Simulation summary

| Formula | Case | Functional | Remark | log₁₀ of uptake rate on oxidized Cu over SiO₂ (lower limit, 250 °C) | log₁₀ of uptake rate on oxidized Cu over SiO₂ (lower limit, 350 °C) | Upper bound on log10(r_ox-Cu/r_SiO₂) at 250 °C | Upper bound on log10(r_ox-Cu/r_SiO₂) at 350 °C |
|---|---|---|---|---|---|---|---|
| model native CuO_x surface (Cu₂O(100), 5.6 bridge-bonded OH per nm²) relative to an amorphous SiO₂ surface (4.1 OH per nm²) | initial uptake of tricarbonyl(trimethylenemethane)ruthenium after the inhibitor ethanol (100 Pa; a full layer wherever it stays), precursor at 10 Pa | transition-state theory on rev-vdW-DF2//r2SCAN+rVV10 (no better than guessing on published processes) | this method missed its lab check on sticking probabilities; first steps on ideal surfaces, not a film's selectivity; one patch of a glass that a learned potential made; the limits are for a further step that takes 1 s or no time; the reference surface relaxed to a lower form; the slab has a lower form; this approach missed its lab check on selectivity; uptake on oxidised Cu may be too low | -34.4 | -28.7 | -32.0 | -24.7 |